Calculated properties

crystal & system & method & remark & static permittivity \\
\hline
wurtz-stannite MgCu$_{2}$SiSe$_{4}$ & -1.2% [010] uniaxial strain & PBEsol & doubtful & 10.3 \\